Computed values

r2SCAN+rVV10 gives rhombohedral Zn3InSb3 (space group R-3) a nearest neighbours (Zn–Sb) of 2.69 Å and a nearest neighbours (In–Sb) of 3.07 Å.

r2SCAN+rVV10 gives monoclinic Nb2TeS3 (space group Pm) a nearest neighbours (Nb–S) of 2.46 Å and a nearest neighbours (Nb–Te) of 2.80 Å.

r2SCAN+rVV10 predicts that trigonal Rb3P2Br9 (space group P-3m1) has a nearest neighbours (P–Br) of 2.41 Å and a nearest neighbours (Rb–Br) of 3.59 Å.

r2SCAN+rVV10 gives Cs4CdCl6 (space group R-3c) a nearest neighbours (Cd–Cl) of 2.67 Å and a nearest neighbours (Cs–Cl) of 3.36 Å.

r2SCAN gives tetragonal ZrAg2Zn3 (space group P4/mmm) a nearest neighbours (Ag–Zn) of 2.72 Å and a nearest neighbours (Zr–Zn) of 2.91 Å.

r2SCAN+rVV10 predicts that hexagonal Ba4Mg2RhCu (space group P-6m2) has a nearest neighbours (Mg–Cu) of 2.68 Å, a nearest neighbours (Mg–Rh) of 2.68 Å, a nearest neighbours (Ba–Mg) of 3.43 Å and a nearest neighbours (Ba–Rh) of 3.43 Å.

r2SCAN gives orthorhombic Al2MoO4(SeO3)2 (space group Pnma) a nearest neighbours (Se–O) of 1.68 Å, a nearest neighbours (Mo–O) of 1.70 Å and a nearest neighbours (Al–O) of 1.86 Å.

r2SCAN predicts that rhombohedral Na4Mn3TiS8 (space group R-3m) has a nearest neighbours (Ti–S) of 2.46 Å, a nearest neighbours (Mn–S) of 2.47 Å and a nearest neighbours (Na–S) of 2.81 Å.

r2SCAN predicts that orthorhombic Er2ReB6 (space group Pbam) has a nearest neighbours (B–B) of 1.73 Å, a nearest neighbours (Re–B) of 2.34 Å and a nearest neighbours (Er–B) of 2.58 Å.

r2SCAN gives monoclinic Cs4AgAuF (space group P2_1/m) a nearest neighbours (Cs–F) of 2.76 Å, a nearest neighbours (Cs–Au) of 3.61 Å and a nearest neighbours (Cs–Ag) of 3.90 Å.

r2SCAN+rVV10 predicts that orthorhombic Cs2Li3GaSe4 (space group Ibam) has a nearest neighbours (Ga–Se) of 2.43 Å, a nearest neighbours (Li–Se) of 2.57 Å and a nearest neighbours (Cs–Se) of 3.70 Å.

r2SCAN+rVV10 gives Ra2CuO2Br (space group R-3m) a nearest neighbours (Cu–O) of 1.78 Å, a nearest neighbours (Ra–O) of 2.65 Å and a nearest neighbours (Ra–Br) of 3.53 Å.

r2SCAN predicts that rhombohedral Pb7TeO13 (space group R3m) has a nearest neighbours (Te–O) of 1.93 Å and a nearest neighbours (Pb–O) of 2.14 Å.

r2SCAN+U predicts that tetragonal KVCl2F (space group P4/mmm) has a nearest neighbours (V–F) of 2.04 Å, a nearest neighbours (V–Cl) of 2.53 Å and a nearest neighbours (K–Cl) of 3.25 Å.

r2SCAN+rVV10 predicts that monoclinic CsLa3CBr6 (space group C2/m) has a nearest neighbours (C–C) of 1.43 Å, a nearest neighbours (La–C) of 2.36 Å, a nearest neighbours (La–Br) of 3.00 Å and a nearest neighbours (Cs–Br) of 3.71 Å.

r2SCAN predicts that tetragonal Y2MnPt3Ga4 (space group P-4m2) has a nearest neighbours (Pt–Ga) of 2.46 Å, a nearest neighbours (Mn–Ga) of 2.55 Å and a nearest neighbours (Y–Pt) of 3.14 Å.

r2SCAN+rVV10 gives rhombohedral Sr2PI (space group R-3m) a nearest neighbours (Sr–P) of 3.01 Å and a nearest neighbours (Sr–I) of 3.51 Å.

r2SCAN predicts that TbZnSn (space group P63/mmc) has a nearest neighbours (Zn–Sn) of 2.68 Å, a nearest neighbours (Tb–Zn) of 2.95 Å and a nearest neighbours (Tb–Sn) of 3.17 Å.

r2SCAN predicts that hexagonal Hf5Ga3 (space group P6_3/mcm) has a nearest neighbours (Hf–Ga) of 2.73 Å.

r2SCAN gives hexagonal LaPtCu (space group P-6m2) a nearest neighbours (Pt–Cu) of 2.52 Å and a nearest neighbours (La–Cu) of 3.20 Å.

r2SCAN gives rhombohedral Sc4MgZn3 (space group R-3m) a nearest neighbours (Sc–Zn) of 2.79 Å and a nearest neighbours (Sc–Mg) of 2.99 Å.

r2SCAN+U+rVV10 predicts that Na6CoBr8 (space group R-3m) has a nearest neighbours (Co–Br) of 2.65 Å and a nearest neighbours (Na–Br) of 2.92 Å.

r2SCAN+rVV10 predicts that C5H6OS (space group P212121) has a nearest neighbours (C–H) of 1.08 Å, a nearest neighbours (C–O) of 1.36 Å and a nearest neighbours (C–S) of 1.71 Å.

r2SCAN+rVV10 predicts that monoclinic Ba4IrAu (space group C2/c) has a nearest neighbours (Ba–Ir) of 2.89 Å and a nearest neighbours (Ba–Au) of 3.21 Å.